| Formula | Case | Functional | Remark | Result |
|---|---|---|---|---|
| β-Si3N4(0001) with 6.0 F and 6.0 NH per nm² | O atom (in C4H10AlO; bonded to C and Al) of reacted AlMe2(OiPr) (split into C4H10AlFO (with F from the slab, on F) and CH3 (on Si)), θ = 0.67 nm⁻² | PBEsol ΔSCF on r²SCAN+rVV10 geometries | its lab check passed, but had no case like this; other products may be lower | core-level O 1s binding energy (from the vacuum level of the adsorbate-free surface, calibrated to one measured line) 536.14 eV |
| wz-GaN:Li,Ta with 12.5% Li and 12.5% Ta as percentages of all cation sites | fully relaxed, single Ga36Li6Ta6N48 SQS | LDA | the same calculation in r2SCAN+rVV10 missed its lab check; the gap is narrow, which makes responses unsure | optical permittivity perpendicular to c 6.58; optical permittivity along c 7.11 |
| O-vacancy center near the dielectric/semiconductor interface of HfO2/SiO2/s-Si0.5Ge0.5(001) (strained to Si) | 0.1 Å into the amorphous SiO2 from interface 1, the upper (001) face of Si0.5Ge0.5 against SiO2, at a site bonded to 2 Si | HISS | one site in one model; not converged with the cell's size; the same calculation in HSE06 missed its lab check | effective correlation energy U (charge -1) -1.76 eV |
| Ge-Cl cleavage by H3PO4(aq) in Ge(OH)3-Cl | plus 3 explicit H2O, etchant conc. 1 M, proceeding associatively | ωB97M-V/SMD//B3LYP-D4 | this method missed its lab check | gas-phase electronic part of the Gibbs energy barrier at 25 °C -148.8 kJ/mol; continuum solvation part of the Gibbs energy barrier at 25 °C 104.5 kJ/mol; zero-point part of the Gibbs energy barrier at 25 °C 7.8 kJ/mol; thermal enthalpy part of the Gibbs energy barrier at 25 °C -6.7 kJ/mol; entropic (-TΔS) part of the Gibbs energy barrier at 25 °C 70.1 kJ/mol |
| initially clean Al(111) after adsorption of 1.2 Br atoms per nm² | periodic surface cell, 0.83 nm² in area | r²SCAN+rVV10 | - | mean Bader charge (added Br bonded to 1 Al) -0.79 e; mean Br-Al bond length (added Br bonded to 1 Al) 2.367 Å |
| aqueous cleavage of the Sn-O bond of Sn(OH)3-OGa(OH)2(H2O) (a cluster model of an oxide of In, Ga, Zn or Sn, such as IGZO or ITO) by H3PO4 | 3 additional explicit H₂O, etchant at 1 mol L⁻¹, path starting with binding of the new group at the metal center | PBE0-D3(BJ)/SMD//B3LYP-D4 | this method missed its lab check; rough, as its top isn't a saddle; the metal has fewer neighbors than in many solids, so may react far more easily than its film; the metal may hold too few waters; ωB97M-V's barriers on metals are below measured ones; forms with a further bridge, which can be much lower, were left out | Gibbs energy barrier at 25 °C (largest rise from the reactants or any minimum reached first) 48.6 kJ/mol; log10 of the Eyring rate per bond in s⁻¹ (25 °C, 1 mol/L of etchant) 4.3 |
| the gas-phase reaction BHI2 → BHI + I | - | r²SCAN-D4//PBE0-D3(BJ) | not checked against measurements | reaction enthalpy at 298 K 329.0 kJ/mol |
| gas-phase DEA reaction SnOCl2 + e⁻ → SnOCl⁻ + Cl | - | PBE0-D3(BJ)//ωB97X-D3(BJ) | not checked against measurements | thermochemical threshold energy at 0 K -0.34 eV |